First-principles data

compound & symmetry & case & functional & cell volume per atom [Å3/atom] \\
\hline
TaMo3N4 & P-3m1 & - & HSE12s & 10 \\
ZnCd2Hg3Te6 & P3m1 & - & r²SCAN & 34 \\
Ga3AlNSbAs2 & Pm & - & r²SCAN+D4 & 20 \\
LiAcPb2Se4 & I4/mmm & - & SevenNet-l3i5 (machine-learned potential) & 29 \\
GaSb3Se4Te2 & R3m & - & r²SCAN+rVV10 & 27 \\
Hf5Pt3 & P-4m2 & - & GGA-PBEsol & 18 \\
Hf3O & R-3c & - & GGA-PBEsol & 17 \\
RbLiCd3O4 & Cm & +0.5% uniaxial strain along [010] & r²SCAN & 16 \\